First-principles data

According to DFT (r2SCAN), a (010)-oriented surface of orthorhombic Al<sub>6</sub>Sr<sub>2</sub>O<sub>11</sub> (space group Pnnm) has a surface energy per unit area of 1.6 J/m2.
At the DFT (r2SCAN) level, a (001)-oriented surface of orthorhombic NiCo<sub>2</sub>Ge<sub>2</sub> (space group Pmma) shows a surface energy per unit area of 1.6 J/m2.
According to DFT (r2SCAN), a (110)-oriented surface of tetragonal Zn<sub>2</sub>HgMgS<sub>4</sub> (space group I-4) has a surface energy per unit area of 0.5 J/m2.
According to r²SCAN+rVV10, a (103)-oriented surface of tetragonal Cd<sub>4</sub>TeSe<sub>2</sub>S (space group I-42m) has a surface energy per unit area of 0.6 J/m2.